Simulation summary

- AuSn₂Sb (space group #166): GGA-PBEsol electronic density of states near the Fermi level (within about 0.2 eV) 0.441 states/eV per atom, average Fermi velocity 9.626 10⁵ m/s, shear modulus (VRH average) 22.17 GPa, E_Hill 60.22 GPa, single-crystal elastic constant C11 100.0 GPa, single-crystal elastic constant C12 49.31 GPa
- KSeO₂F (space group #11): DFT-LDA volume per atom 16.6 Å3/atom
- In6NP5 (space group Pmm2): GGA-PBEsol ΔHf -0.11 eV per atom
- Zr2PtH2 (space group I4/mmm): HSE bulk modulus 157 GPa